tetragonal Zn3Se2Te [I-4m2], (100) face, 8.2 Å film; PBEsol+U (remark: doubtful: it includes the strain energy of another functional's geometry); surface energy σ: 0.38 J m-2